DFT results

MgMn3Ru3As4 (P-6m2), (10-11) surface, ending in Mg over Ru and, on the other side, ending in Mn over As; r2SCAN meta-GGA; mean surface energy 1.15 J/m²; mean tensile surface stress averaged over directions -0.4 N/m
Pt$_8$Al$_{21}$ (I4$_1$/a), (100) slab, top layer Al, then Al and Pt$_2$Al$_3$; r2SCAN meta-GGA; work function 4.45 eV
CsErZnSe3 (Cmcm), Cs vacancy; r2SCAN+rVV10 with HSE06 band edges (remark: further charges may be stable); unpaired electrons (charge 0) 1; unpaired electrons (charge -1) 0.00
perovskite CuSeO3 (Pnma), (110) surface, ending in O over Se, O, O and 2 Cu; r2SCAN meta-GGA; outer atoms move out from slab middle (O) -0.08 Å
Bi$_3$Al$_5$O$_{12}$ (Ia$\bar{3}$d), Al-on-Bi antisite defect, in the growth that favours it most; r2SCAN with HSE06 band edges (remark: further charges may be stable); formation energy with Fermi level at valence band top (charge 0) 2.07 eV; formation energy with Fermi level at valence band top (charge -1) 5.89 eV; formation energy with Fermi level at valence band top (charge -2) 9.11 eV
(H$_3$O)CdCl$_3$ (Pnma), (001) slab, top layer Cl, then Cl and Cd, from the bulk band edges; r2SCAN+rVV10; ionization energy 7.89 eV
C3H5LiO4 (P21/c), (010) surface, ending in H over O; r2SCAN+rVV10; outer atoms move out from slab middle (H) 0.01 Å
CoAl$_6$Si$_2$ (P$\bar{6}$2m), (11$\bar{2}$0) slab, top layer 2 Al, then CoSi$_2$; r2SCAN meta-GGA; work function 4.31 eV
Ga$_2$Te$_5$ (I4/m); r2SCAN+rVV10; energy above hull 0.0 meV/atom; cohesive energy 2.94 eV/atom; density 5.87 g/cm³; formation energy with spin-orbit coupling -0.282 eV/atom; vs experimental value: density = 5.85 g/cm³ (tetragonal)
Li$_2$SnSe$_3$ (Cc), interstitial Li (Li$_\text{i}$) diffusion, ion charge: 1, path: the easiest that leads in all three directions; r2SCAN+rVV10 on a learned potential's paths; migration barrier in all three directions 0.34 eV
stibioclaudetite (SbAsO3) (P21/c), V on As's site; r2SCAN+rVV10 with HSE06 band edges; zero phonon line (electron capture at charge +1) 2.51 eV; relaxation energy (electron capture at charge +1) 0.83 eV; mean phonon energy (electron capture at charge +1) 68 meV; classical barrier to nonradiative capture (electron capture at charge +1) 0.85 eV; emission peak if radiative (electron capture at charge +1) 1.68 eV; emission width at 300 K (electron capture at charge +1) 0.60 eV
C$_5$H$_3$CdN$_5$O$_2$ (P2$_1$/c); r2SCAN+rVV10; layer spacing in the crystal 11.36 Å; shortest contact between layers 2.27 Å
Si$_5$O(PO$_4$)$_6$ (R$\bar{3}$), Li interstitial, in the growth that favours it most; r2SCAN with HSE06 band edges (remark: further charges may be stable); formation energy with Fermi level in mid gap 1.17 eV
Ba$_3$Al$_4$O$_9$ (P$\bar{1}$), vacant O site, site 2i at 0.04 0.79 0.37; HSE06 hybrid DFT (remark: further charges may be stable); transition level above valence band (+2/+1) 3.35 eV; transition level below conduction band (+2/+1) 2.06 eV; transition level above valence band (+1/0) 3.54 eV; transition level below conduction band (+1/0) 1.88 eV
SrIrIn6 (Pmma), (100) surface, ending in In over SrIrIn2; r2SCAN meta-GGA; work function 3.67 eV
β-Ga$_2$O$_3$ (C2/m), substitutional N on the O site next to substitutional In on the Ga site; PBE0 (remark: In_Ga–N_O(+4) can rearrange into a lower defect; In_Ga–N_O(+4) has rearranged away from the named sites; In_Ga–N_O(+4) may not be converged; the host may rearrange around In_Ga–N_O(+4)); transition level above valence band (+4/+1) 0.92 eV
NiNb$_3$Se$_6$ (P6$_3$22), (10$\bar{1}$1) slab, top layer Se, then Nb, Se, Se, Nb, Se and Ni and, on the other side, top layer Se, then Nb, Se, Se, Nb, Se, Se, Nb, Se and Ni; r2SCAN meta-GGA; mean surface energy 1.07 J/m²; mean tensile surface stress averaged over directions 0.3 N/m
α-quartz SiO$_2$ (P3$_2$21), vacant O site next to substitutional F on the O site; r2SCAN meta-GGA; transition level above valence band (+1/0) 4.08 eV; transition level above valence band (0/-1) 4.56 eV
monoclinic HfO$_2$ (P2$_1$/c), substitutional La on the Hf site next to substitutional Ca on the Hf site; HSE06 hybrid DFT (remark: shallow levels aren't counted); lowest stable charge -3 e
double perovskite CuO6Sr2Te, (001) surface, terminated by a half-occupied layer of Sr, with O beneath, from the bulk band edges; HSE06 hybrid DFT; ionization energy 4.52 eV
SrZr4(AsO4)6 (R-3), As on Zr's site, site 6c at 0 0 0.36; DD-RSH-CAM; transition level above valence band (+1/-1) 4.84 eV; transition level below conduction band (+1/-1) 4.14 eV
chalcopyrite BeGeN$_2$, Ge-on-N antisite defect; r2SCAN with HSE06 band edges; unpaired electrons (charge +3) 0.00; unpaired electrons (charge +2) 1; unpaired electrons (charge +1) 0.00; unpaired electrons (charge 0) 1; unpaired electrons (charge -1) 0.00
SrCuSF (P4/nmm), vacant Cu site, in the growth that favours it most; r2SCAN with HSE06 band edges; formation energy with Fermi level in mid gap -0.66 eV
Mg$_3$CdTe$_4$ (P$\bar{4}$3m), Cd-on-Te antisite defect; HSE06 hybrid DFT (remark: further charges may be stable); transition level above valence band (0/-1) 2.42 eV; transition level below conduction band (0/-1) 0.34 eV